Computed values

- Cd8SSe7 [P3m1], neutral Cd vacancy (site 8 of 8), 48-atom cell, from the pure elements: LDA (remark: doubtful: it includes the strain energy of another functional's geometry) defect formation energy 3.9 eV
- KNaTiF6 [P312], neutral Cu interstitial, 27-atom cell, from the pure elements: PBEsol defect formation energy 3.2 eV
- Ca2RhPt3 [R-3m], neutral interstitial O, 24-atom supercell, elemental reference states: SOGGA (remark: doubtful: it includes the strain energy of another functional's geometry) defect formation energy -0.8 eV
- SrPd2InSi [P4/nmm], neutral Pd interstitial, 30-atom cell, from the pure elements: r²SCAN-L (remark: doubtful: it includes the strain energy of another functional's geometry) defect formation energy 1.0 eV
- Zr5TaGe4 [P4/m], neutral Zr vacancy (6-fold site), 30-atom cell, from the pure elements: r²SCAN defect formation energy 3.9 eV
- Cd6SSe2Te3 [Pmm2], neutral Cu interstitial, 24-atom cell, from the pure elements: r²SCAN defect formation energy 1.9 eV
- Ti2SbS [R3m], neutral Sb vacancy, 52-atom supercell, elemental reference states: r²SCAN+D3(BJ)-ATM (remark: doubtful) defect formation energy 2.2 eV
- Ca2PbI6 [P-31m], neutral Ca vacancy, 27-atom cell, from the pure elements: r²SCAN+D3(BJ) defect formation energy 7.3 eV
- RhPt2Bi4 [C2/m], neutral Bi-on-Rh antisite, 28-atom cell, from the pure elements: r²SCAN+SOC (remark: doubtful: it includes the strain energy of another functional's geometry) defect formation energy 2.3 eV
- Au2InGa2 [P63/mmc], neutral Au vacancy, 30-atom cell, from the pure elements: PBEsol+D3(BJ) (remark: doubtful: it includes the strain energy of another functional's geometry) defect formation energy 1.8 eV
- Ba2LaNbO6 [I4/m], neutral La vacancy, 40-atom cell, from the pure elements: SevenNet-l3i5 (machine-learned potential) defect formation energy 11.0 eV
- barium sulphate [Pnma], neutral Ba vacancy, 48-atom supercell, elemental reference states: HSE06 (remark: doubtful: it includes the strain energy of another functional's geometry) defect formation energy 13.1 eV
- Cd3Zn4O7 [R3m], neutral Zn antisite on the Cd site (site 1 of 3), 42-atom supercell, elemental reference states: PBEsol defect formation energy -1.0 eV
- Cu2SiTe4 [I-42m], neutral Cu vacancy, 35-atom supercell, elemental reference states: PBEsol defect formation energy 0.7 eV
- Zn4SSeTe2 [R3m], neutral Te vacancy (site 2 of 2), 32-atom supercell, elemental reference states: r²SCAN defect formation energy 3.3 eV
- Rb2LaBiSe4 [P2/m], neutral Rb vacancy (site 2 of 2), 32-atom supercell, elemental reference states: LDA (remark: doubtful: it includes the strain energy of another functional's geometry) defect formation energy 3.6 eV